## Y3GaAl2N6 (P3m1)
M06-SX results
volume per atom: 14.3 Å^3/atom